| Compound | Space group | Case | Method | Remark | Result |
|---|---|---|---|---|---|
| TiGe2 | I4/mmm | - | WC | - | N(E) within ~0.2 eV of EF 0.920 states/eV per atom; mean Fermi velocity ⟨vF⟩ 4.245 10⁵ m/s |
| tetragonal Hf₂VAl | P4/mmm, tetragonal | - | DFT-LDA | - | N(E) within ~0.2 eV of EF 1.241 states/eV per atom; mean Fermi velocity ⟨vF⟩ 2.557 10⁵ m/s; spin polarisation in the vicinity of the Fermi level -15.31 %; largest local magnetic moment (spin contribution) 0.338 μB |
| rhombohedral CaZrPI | R3m, rhombohedral | - | GGA-PBEsol | doubtful: the average over energy may be far from the value at the Fermi level itself, and can even change the other way | N(E) within ~0.2 eV of EF 0.570 states/eV per atom |
| cubic CsVI₆ | F4̄3m, cubic | - | r2SCAN meta-GGA | - | N(E) within ~0.2 eV of EF 1.281 states/eV per atom; largest local magnetic moment (spin contribution) 1.377 μB |
| orthorhombic Pd₅AuBi₄ | Immm, orthorhombic | P = 4 GPa | BEEF-vdW | - | N(E) within ~0.2 eV of EF 0.460 states/eV per atom |
| cubic Au₇Co | Fm3̄m, cubic | - | BLYP | not the ground state | N(E) within ~0.2 eV of EF 0.614 states/eV per atom; spin polarisation in the vicinity of the Fermi level -48.56 %; largest local magnetic moment (spin contribution) 1.842 μB |
| hexagonal MoN | P6₃/mmc, hexagonal | uniaxially strained by +0.8% along [11̄00] | HSE06 hybrid DFT | - | N(E) within ~0.2 eV of EF 0.278 states/eV per atom; E_strain 1.160 meV/atom; longitudinal stress in uniaxial tension (+) or compression (−) 4.735 GPa |
| trigonal Cd₃N₂ | P3̄m1, trigonal | - | DFT-LDA | - | N(E) within ~0.2 eV of EF 0.096 states/eV per atom |
| tetragonal Co₂Ag₃Al₃ | P4/mmm, tetragonal | P = 2.5 GPa | PBEsol+SOC | - | N(E) within ~0.2 eV of EF 0.474 states/eV per atom; largest local magnetic moment (spin contribution) 0.471 μB; largest orbital moment magnitude on any atom 0.024 μB |
| MgPt4PdSb | P4/mmm | +1.5% biaxial strain in the (001) plane, other dimensions held | SCAN | - | N(E) within ~0.2 eV of EF 0.386 states/eV per atom |
| tetragonal TiNi₄Al₅ | P4/mmm, tetragonal | under biaxial strain of -2% in the (001) plane | HSE06 hybrid DFT | - | N(E) within ~0.2 eV of EF 0.284 states/eV per atom |
| orthorhombic MnAsSiO | Pmma, orthorhombic | - | HSE06 hybrid DFT | not the ground state | N(E) within ~0.2 eV of EF 0.187 states/eV per atom; spin polarisation in the vicinity of the Fermi level -11.08 %; largest local magnetic moment (spin contribution) 4.215 μB |